Computed values

Task: estimate the DFT-PBEsol result for F diffusion along the Σ3 (111)[1-10] symmetric tilt grain boundary in fcc Ir (remark: the same calculation in r2SCAN missed its lab check).
Answer: migration energy of the substitutional fluorine–iridium vacancy complex along [1-10] 2.50 eV, migration energy of the substitutional fluorine–iridium vacancy complex along [11-2] 2.50 eV, fluorine interstitial migration energy in the [1-10] direction 1.12 eV and fluorine interstitial migration energy in the [11-2] direction 1.12 eV